Calculated properties

HfCl4 adsorbed on bare Si(100), with buckled dimers (p(2×2)) (coverage 0.85 per nm², reacted: split into HfCl2 (on Si) and 2 × Cl (on Si), 2 Hf-Cl bonds opened) was studied in ωB97M-V//r2SCAN+rVV10 (remark: the same calculation in r2SCAN+rVV10 missed its lab check; other products may be lower), where its reactive adsorption energy from the gas (negative if exothermic) equals -2.56 eV.

Within vdW-DF2, HCl on the clean WC(0001) surface, W-terminated (coverage 1.14 per nm², reacted: split into Cl (on W) and H (on W), 1 Cl-H bond opened) (remark: the same calculation in r2SCAN+rVV10 missed its lab check; other products may be lower) is found to have a reactive adsorption energy from the gas (negative if exothermic) of -2.60 eV.

HCl adsorbed on the bare (110) facet of W (coverage 0.88 per nm², reacted: split into Cl (on W) and H (on W), 1 Cl-H bond opened) was studied in r2SCAN+rVV10 (remark: this method missed its lab check; other products may be lower), where its reactive adsorption energy from the gas (negative if exothermic) equals -3.04 eV.

Within ωB97M-V//r2SCAN+rVV10, HfCl4 adsorbed on amorphous SiO2 with 4.1 Si-CH3 per nm² (coverage 0.69 per nm², reacted: split into HfCl3 (on O) and Cl (on Si), 1 Hf-Cl bond opened) (remark: not checked against measurements; one small patch, and a learned potential made the glass; other products may be lower) is found to have a reactive adsorption energy from the gas (negative if exothermic) of -1.42 eV.

AlMe3 adsorbed on fluorinated β-Ga2O3(010), with 2.9 terminal F and 8.7 bridging F per nm² (coverage 0.73 per nm², reacted: split into AlC2H6 (on F) and CH3 (on Ga), 1 Al-C bond opened) was studied in HSE06-D3//r2SCAN+rVV10 (remark: not checked against measurements; counts from the monomer, though the vapour can be largely dimers; the surface is metastable, as it has a lower form; other products may be lower), where its reactive adsorption energy from the gas (negative if exothermic) equals -3.55 eV.

Within r2SCAN+rVV10, MeCHO adsorbed on bare α-MoO3(010) (coverage 0.77 per nm², reacted: 1 of its C on 1 O, rearranged, and in the adsorbate 1 C-H bond opened and 1 O-H bond formed) (remark: other products may be lower) is found to have a reactive adsorption energy from the gas (negative if exothermic) of -1.22 eV.

HF adsorbed on fluorinated wurtzite ZnO(10-10), with 11.9 F per nm² (coverage 0.75 per nm², reacted: split into F (on Zn) and H (on O), 1 F-H bond opened) was studied in rev-vdW-DF2//r2SCAN+rVV10 (remark: not checked against measurements; the surface is metastable, as it has a lower form; other products may be lower), where its reactive adsorption energy from the gas (negative if exothermic) equals -0.89 eV.

Within r2SCAN+rVV10, SiMeCl3 adsorbed on bare RuAl(110) (coverage 1.00 per nm², reacted: split into SiCH3 (on Al and Ru) and 3 × Cl (on Al and Ru), 3 Si-Cl bonds opened) (remark: this method missed its lab check; other products may be lower) is found to have a reactive adsorption energy from the gas (negative if exothermic) of -3.65 eV.

SiH2(NHtBu)2 adsorbed on bare monoclinic HfO2(-111) (coverage 0.76 per nm², reacted: split into SiC4H12N (on Hf and O) and C4H10N (on Hf), 1 Si-N bond opened) was studied in r2SCAN+rVV10 (remark: not checked against measurements; other products may be lower), where its reactive adsorption energy from the gas (negative if exothermic) equals -2.69 eV.

HBr adsorbed on bare Ge(100), with buckled dimers (p(2×2)) (coverage 0.78 per nm², reacted: split into Br (on Ge) and H (on Ge), 1 Br-H bond opened) was studied in ωB97M-V//r2SCAN+rVV10 (remark: the same calculation in r2SCAN+rVV10 missed its lab check), where its reactive adsorption energy from the gas (negative if exothermic) equals -2.23 eV.

Within rev-vdW-DF2//r2SCAN+rVV10, SiH2Cl2 on clean AlN(10-10) (coverage 1.08 per nm², reacted: split into SiH2Cl (on Al and N) and Cl (on Al), 1 Si-Cl bond opened) (remark: not checked against measurements; other products may be lower) is found to have a reactive adsorption energy from the gas (negative if exothermic) of -3.66 eV.

Within RPBE-D3//r2SCAN+rVV10, HCl adsorbed on hydroxylated monoclinic ZrO2(-111), with 2.3 terminal OH, 2.3 bridging OH and 2.3 H2O per nm² (coverage 0.75 per nm², reacted: split into Cl (on Zr) and H (on O), 1 Cl-H bond opened) (remark: not checked against measurements; other products may be lower) is found to have a reactive adsorption energy from the gas (negative if exothermic) of -1.47 eV.